{"compound": "trigonal Mo₃SSe₃Te₂", "space_group": "P3m1, no. 156", "system": "at the lattice parameters of Zr₃SSe₃Te₂", "method": "HSE06", "theoretical bandgap [eV]": 0.0}
{"compound": "tetragonal CdSiN₂", "space_group": "I4̄2d, no. 122", "system": "ε_biax = -2.4% in the (001) plane", "method": "DD-RSH-CAM", "theoretical bandgap [eV]": 3.6}
{"compound": "orthorhombic MgHgZnTe₃", "space_group": "Imm2, no. 44", "method": "HSE06", "theoretical bandgap [eV]": 1.5}
{"compound": "monoclinic RbLiMgO₂", "space_group": "C2/m, no. 12", "method": "PBE0", "theoretical bandgap [eV]": 5.7}